Calculated properties

According to WC, orthorhombic Rh<sub>6</sub>GaSn in Cmmm, orthorhombic has a DOS near E<sub>F</sub> (about ±0.4 eV) of 1.024 states/eV per atom.
According to r²SCAN, orthorhombic LaEuPd<sub>6</sub>Au<sub>4</sub> in Immm, orthorhombic has a DOS near E<sub>F</sub> (about ±0.4 eV) of 0.973 states/eV per atom, a spin polarisation near the Fermi level of 58.53 %, a Hill shear modulus of 49.57 GPa, a polycrystalline Young's modulus (Hill) of 131.6 GPa, a maximum local spin moment of 6.794 Bohr magnetons and a ν (Hill average) of 0.327.